optB88-vdW//rev-vdW-DF2 predicts that a layer of C adatoms on the Si-terminated C49-TiSi$_2$(021) surface (a < c < b setting) (1.36 nm² surface supercell) (remark: not checked against measurements; the surface itself rearranges) has an average formation energy per adsorbate at a coverage of 9.6 nm⁻², relative to gas-phase CH$_4$ and H$_2$ of 1.85 eV and an average formation energy per adsorbate at a coverage of 11.1 nm⁻², relative to gas-phase CH$_4$ and H$_2$ of 1.92 eV. ωB97M-V without VV10//ωB97X-D3(BJ) gives gaseous P(SH) (name: (sulfanyl)phosphorus) (remark: not checked against measurements; a ground state's spin is unsure) an orientationally averaged static electronic polarizability of 7.36 Å^3. r2SCAN ΔSCF predicts that an In atom (neighbours O at 2.13, 2.14, 2.16 and 2.17 Å; H at 1.84 Å; nearest metal In at 3.17 Å; 1.84 Å from the defect) at an O vacancy holding two H (charge 0; as two H on metals; the missing O was bonded to 4 In; nearest metals In at 2.2 Å, In at 2.2 Å, In at 2.2 Å, In at 2.3 Å and In at 3.7 Å) in amorphous In-Ga-Zn oxide (In:Ga:Zn = 4:1:1) (remark: not checked against measurements; a learned potential made the glass; includes a lasting rearrangement of the glass) has an E$_B$(In 3d) − ⟨E$_B$(In 3d, defect-free film)⟩ of 0.32 eV. LAK on r2SCAN geometries predicts that an In atom (with a share of the trapped electrons; neighbours O at 2.12, 2.18, 2.38 and 2.42 Å; nearest metal Ga at 2.64 Å; 2.2 Å from the defect) at an O vacancy holding one H (charge -1; as H on metal; the missing O was bonded to 1 In and 3 Ga; nearest metals Ga at 1.8 Å, Ga at 2.2 Å, In at 2.2 Å, Ga at 2.4 Å and Ga at 3.0 Å) in amorphous In-Ga-Zn-O (In:Ga:Zn = 1:3:2) (remark: such values missed their lab check, which had only other elements; a learned potential made the glass; metals trap two of the electrons, and in HSE06 such forms are almost never as stable as charge +1; includes a lasting rearrangement of the glass) has a ¹¹⁵In NMR quadrupolar coupling parameter C_Q of -319 MHz and a quadrupolar asymmetry of 0.66. r2SCAN ΔSCF on r2SCAN+rVV10 geometries predicts that a C atom (bonded to 3 H and C; one of 3 alike) of intact adsorbed AlEt3 on (101) surface of α-cristobalite SiO$_2$ bearing 2.4 trimethylsiloxy and 2.4 OH groups per square nanometer (θ = 0.61 nm⁻²) (remark: not checked against measurements; one of several forms of this termination) has a C 1s core-level shift with respect to C bound to 3 H and one C in gas-phase triethylaluminum of -1.43 eV, an initial-state part of the C 1s shift (relative to C bonded to 3 H and C in gaseous AlEt3) of -0.62 eV and a final-state (screening) part of the C 1s shift (relative to C bonded to 3 H and C in gaseous AlEt3) of -0.81 eV. PW6B95-D3(BJ)//ωB97X-D3(BJ) gives the gas-phase protolysis MoCl5 + H2O2 → Mo(OOH)Cl4 + HCl (remark: the same calculation in ωB97M-V missed its lab check on transition metals' reaction enthalpies) an enthalpy change from reactants to products at 298 K of -21.5 kJ mol⁻¹. r2SCAN+rVV10//rev-vdW-DF2 gives the reaction MoO* → Mo* + O* on Mo/N-terminated β-Mo2N(001) (remark: the same calculation in rev-vdW-DF2 missed its lab check; the saddle has no imaginary mode on a rigid slab) a transition-state energy relative to the adsorbed reactant of 1.14 eV. r2SCAN-D4//ωB97X-D3(BJ) predicts that gaseous W(NO)⁻ (triplet, anion of: nitrosyltungsten) (remark: the singlet is spin-contaminated, so the true gap is probably about twice this; a ground state's spin is unsure) has a singlet–triplet electronic energy gap (E$_S$ − E$_T$) of 0.15 eV. ωB97M-V/C-PCM//B3LYP-D4 predicts that the aqueous cleavage of the Si-O bond of Si(CH=CH2)(OH)2-OSiH3 (a cluster model of a low-k film or a silane's monolayer) by HF (explicit solvation by 3 further H2O, 1 mol dm⁻³ etchant, by an associative mechanism) (remark: this method missed its lab check; the change with temperature is unreliable) has a lg(k/s⁻¹) per bond from Eyring theory at 80 °C and c(etchant) = 1 mol/L of 1.3. r2SCAN+rVV10//rev-vdW-DF2 predicts that adsorbed NH$_2$ on the Al/Rh-terminated (110) surface of RhAl (1.01 nm² surface supercell) (remark: not checked against measurements; the surface itself rearranges) has an average formation energy per adsorbate at a coverage of 11.9 nm⁻², relative to gas-phase NH$_3$ and H$_2$ of -0.06 eV and an average formation energy per adsorbate at a coverage of 13.8 nm⁻², relative to gas-phase NH$_3$ and H$_2$ of 0.04 eV. transition-state theory on optB88-vdW//r2SCAN+rVV10 gives MoCl5 adsorbed on a full inhibitor layer of CF3COOH (bound by CF3COOH + NH2* → C2O2F3* + NH3; 3.4 per nm²) on amorphous Si3N4 with 4.3 NH2 and 4.3 NH per nm² (1.16 nm² cell, gas at 10 Pa) (remark: not checked against measurements; one patch of a glass that a learned potential made; the slab has a lower form; with estimated vibrations) a common logarithm of the fraction of sites occupied by the intact molecule at equilibrium at 400 °C, disregarding reactions of -7.4. LAK ΔSCF on r2SCAN geometries gives an O atom (neighbours Ga at 1.90 Å (which has 4 O), Ga at 1.90 Å (5 O), Ga at 2.12 Å (5 O), Zn at 2.14 Å (4 O); 3.09 Å from the defect) at an O vacancy (charge +2; the missing O was bonded to 3 Ga and 1 Zn; nearest metals Ga at 2.1 Å, Ga at 2.3 Å, Ga at 2.8 Å, Zn at 2.9 Å and Ga at 3.1 Å) in amorphous Ga-Zn-O with Ga:Zn = 5:1 (remark: not checked against measurements; a learned potential made the glass; includes a lasting rearrangement of the glass; without the cell's charged background, about 0.2 eV higher per unit of positive charge) an E$_B$(O 1s) − ⟨E$_B$(O 1s, defect-free film)⟩ of 0.33 eV. LAK on r2SCAN geometries gives an In atom (bonded to 5 O at 2.02 to 2.27 Å) in amorphous In$_2$O$_3$ (quenched sample no. 2, free of defects) (remark: such values missed their lab check, which had only other elements; a learned potential made the glass) a ¹¹⁵In NMR quadrupolar coupling parameter C_Q of 159 MHz. HSE06 on r2SCAN geometries predicts that SiGe (F-43m) at a substitutional N doping level of 8.7×10²⁰ cm⁻³ (Ge-site dopant fraction x = 3.7%) (ordered alloy, periodic neutral dopants on 3m-symmetry sites, pristine r2SCAN cell, no SOC) (remark: not checked against measurements; another form is close in energy, and other methods may prefer it; other states lie between the host-like edges) has a theoretical change in the gap between the host-like VBM and CBM on doping of -0.017 eV and a theoretical gap between occupied and unoccupied bands of the doped supercell at the sampled k-points of 0.173 eV. HSE06 on r2SCAN geometries predicts that an O atom (neighbours Ga at 1.87 Å (which has 4 O), Ga at 1.92 Å (4 O), Ga at 2.07 Å (5 O); 2.29 Å from the defect) at an O vacancy (charge +1; the missing O was bonded to 3 Ga; nearest metals Ga at 1.7 Å, Ga at 2.0 Å, Ga at 2.3 Å, Ga at 3.1 Å and Ga at 3.2 Å) in amorphous Ga$_2$O$_3$ (remark: not checked against measurements; a learned potential made the glass; this form is never the stable one in HSE06) has a one-third of the trace of the ¹⁷O hyperfine tensor of -68.6 MHz, a principal value of A(¹⁷O) with the smallest magnitude of -61.9 MHz, a principal value of A(¹⁷O) with the second-largest magnitude of -62.1 MHz and a ¹⁷O HFC tensor principal value of greatest magnitude of -82.0 MHz. HSE06-D3(BJ)//r2SCAN+rVV10 predicts that a neutral In atom on Al's site in pristine (11-20) facet of AlN (1.07 nm² surface cell) (remark: its k-points omit Γ, so the gap may be too wide) has a theoretical gap of the thin slab with its surface states (with In in the third atomic layer) of 4.72 eV, a highest occupied level of the slab (with In in the third atomic layer, relative to vacuum) of -6.57 eV, a lowest unoccupied level of the slab (with In in the third atomic layer, relative to vacuum) of -1.85 eV, a theoretical gap of the thin slab with its surface states (with In in the fourth atomic layer) of 4.73 eV, a highest occupied level of the slab (with In in the fourth atomic layer, relative to vacuum) of -6.59 eV and a lowest unoccupied level of the slab (with In in the fourth atomic layer, relative to vacuum) of -1.87 eV.